ZnO(10-10) [P63mc] on a BiGaO3(010) [Pcca] substrate, fit 3; r²SCAN+rVV10 with HSE06 band edges; valence band offset E_v(ZnO) − E_v(BiGaO3) -0.329 eV; conduction band offset E_c(ZnO) − E_c(BiGaO3) -0.749 eV
Ca3AsN(100) [Pnma] on a Ca3BiN(110) [Pm-3m] substrate; r²SCAN+rVV10 with HSE06 band edges; valence band offset E_v(Ca3AsN) − E_v(Ca3BiN) -0.820 eV; conduction band offset E_c(Ca3AsN) − E_c(Ca3BiN) 0.103 eV
GaF3(01-12) [R-3c] on an AlF3(01-12) [R-3c] substrate; r²SCAN+rVV10 with HSE06 band edges; valence band offset E_v(GaF3) − E_v(AlF3) -0.289 eV; conduction band offset E_c(GaF3) − E_c(AlF3) -3.27 eV
AlF3(11-20) [R-3c] on a SiO2(100) [P41212] substrate, fit 3; r²SCAN+rVV10 with HSE06 band edges; valence band offset E_v(AlF3) − E_v(SiO2) -4.01 eV; conduction band offset E_c(AlF3) − E_c(SiO2) -0.819 eV
CaO(100) [Fm-3m] on a Ca4P2O(001) [I4/mmm] substrate; r²SCAN+rVV10 with HSE06 band edges; valence band offset E_v(CaO) − E_v(Ca4P2O) -2.14 eV; conduction band offset E_c(CaO) − E_c(Ca4P2O) 1.13 eV
CaF2(111) [Fm-3m] on a SnO2(100) [P42/mnm] substrate; r²SCAN+rVV10 with HSE06 band edges; valence band offset E_v(CaF2) − E_v(SnO2) -1.76 eV; conduction band offset E_c(CaF2) − E_c(SnO2) 4.88 eV
F-43m GaSb(110) on I-42d ZnSnSb2(110); r²SCAN+rVV10 with HSE06 band edges; valence band offset E_v(GaSb) − E_v(ZnSnSb2) -0.0591 eV; conduction band offset E_c(GaSb) − E_c(ZnSnSb2) 0.193 eV
Pnma SrSnO3(010) on I4/mmm Ba3In2O6(001); r²SCAN+rVV10 with HSE06 band edges; valence band offset E_v(SrSnO3) − E_v(Ba3In2O6) -0.859 eV; conduction band offset E_c(SrSnO3) − E_c(Ba3In2O6) 0.599 eV
P63mc AlN(10-10) on Fm-3m PbTe(100); r²SCAN+rVV10 with HSE06 band edges; valence band offset E_v(AlN) − E_v(PbTe) -1.97 eV; conduction band offset E_c(AlN) − E_c(PbTe) 3.29 eV
HfO2(100) [Pca21] on a ZnP2(001) [P43212] substrate; r²SCAN+rVV10 with HSE06 band edges; valence band offset E_v(HfO2) − E_v(ZnP2) -3.14 eV; conduction band offset E_c(HfO2) − E_c(ZnP2) 0.772 eV
P4/nmm SrHCl(001) on F-43m ZnSe(100); r²SCAN+rVV10 with HSE06 band edges; valence band offset E_v(SrHCl) − E_v(ZnSe) -1.70 eV; conduction band offset E_c(SrHCl) − E_c(ZnSe) 1.00 eV
BN(0001) [P63/mmc] on a BeS(111)B [F-43m] substrate; r²SCAN+rVV10 with HSE06 band edges; valence band offset E_v(BN) − E_v(BeS) -2.12 eV; conduction band offset E_c(BN) − E_c(BeS) -0.685 eV
ZnSe(110) [F-43m] on a La2Si2O7(011) [P21/c] substrate; r²SCAN+rVV10 with HSE06 band edges; valence band offset E_v(ZnSe) − E_v(La2Si2O7) 1.76 eV; conduction band offset E_c(ZnSe) − E_c(La2Si2O7) -2.85 eV
BiOI(001) [P4/nmm] on a PbSe(100) [Fm-3m] substrate; r²SCAN+rVV10 with HSE06 band edges; valence band offset E_v(BiOI) − E_v(PbSe) -2.33 eV; conduction band offset E_c(BiOI) − E_c(PbSe) -0.634 eV
MgB4(100) [Pnma] on a MoSe2(0001) [P63/mmc] substrate; r²SCAN+rVV10 with HSE06 band edges; valence band offset E_v(MgB4) − E_v(MoSe2) 1.75 eV; conduction band offset E_c(MgB4) − E_c(MoSe2) 1.02 eV
TiO2(110) [P42/mnm] on a NiF2(110) [P42/mnm] substrate, fit 2; r²SCAN+rVV10 with HSE06 band edges; valence band offset E_v(TiO2) − E_v(NiF2) 0.624 eV; conduction band offset E_c(TiO2) − E_c(NiF2) -1.99 eV
GaP(110) [F-43m] on a GdAlO3(001) [Pnma] substrate; r²SCAN+rVV10 with HSE06 band edges (remark: 4f levels left out); valence band offset E_v(GaP) − E_v(GdAlO3) 3.27 eV; conduction band offset E_c(GaP) − E_c(GdAlO3) -1.35 eV
Ga2O3(0001) [R-3c] on a ZnGeO3(0001) [R-3] substrate; r²SCAN+rVV10 with HSE06 band edges; valence band offset E_v(Ga2O3) − E_v(ZnGeO3) 0.409 eV; conduction band offset E_c(Ga2O3) − E_c(ZnGeO3) 0.580 eV
Xe(111) [Fm-3m] on a SrMg2As2(0001) [P-3m1] substrate, fit 3; r²SCAN+rVV10 with HSE06 band edges; valence band offset E_v(Xe) − E_v(SrMg2As2) -4.16 eV; conduction band offset E_c(Xe) − E_c(SrMg2As2) 0.955 eV
Fm-3m KF(100) on P-1 Nb2Se9(001), fit 2; r²SCAN+rVV10 with HSE06 band edges; valence band offset E_v(KF) − E_v(Nb2Se9) -1.88 eV; conduction band offset E_c(KF) − E_c(Nb2Se9) 5.03 eV
P-3m1 MgI2(0001) on Pa-3 SrN2O6(111); r²SCAN+rVV10 with HSE06 band edges; valence band offset E_v(MgI2) − E_v(SrN2O6) 3.19 eV; conduction band offset E_c(MgI2) − E_c(SrN2O6) 1.55 eV
BaZrO3(110) [Pm-3m] on a LaYO3(100) [Pnma] substrate; r²SCAN+rVV10 with HSE06 band edges; valence band offset E_v(BaZrO3) − E_v(LaYO3) -0.0731 eV; conduction band offset E_c(BaZrO3) − E_c(LaYO3) -1.75 eV
Pnnm CaCl2(010) on P21/c As2Se3(010); r²SCAN+rVV10 with HSE06 band edges; valence band offset E_v(CaCl2) − E_v(As2Se3) -2.36 eV; conduction band offset E_c(CaCl2) − E_c(As2Se3) 2.72 eV
P63/mmc WSe2(0001) on P63/mmc Al5C3N(0001); r²SCAN+rVV10 with HSE06 band edges; valence band offset E_v(WSe2) − E_v(Al5C3N) -0.443 eV; conduction band offset E_c(WSe2) − E_c(Al5C3N) -1.33 eV